Computed values

r2SCAN gives an O atom (bonded to 3 Ga; 2.78 Å from the defect) at an O vacancy holding one H (charge -1; as H on metal; the missing O was bonded to 3 Ga; nearest metals Ga at 1.9 Å, Ga at 2.4 Å, Ga at 2.5 Å, Ga at 2.7 Å and Zn at 3.4 Å) in amorphous InGaZnO4 generated with a cooling rate of 3 K/ps (remark: such values missed their lab check; a learned potential made the glass; it may ionize in a larger cell; metals trap two of the electrons, and in HSE06 such forms are almost never as stable as charge +1) a C_Q(¹⁷O) of 4.60 MHz and an EFG asymmetry parameter η of 0.85.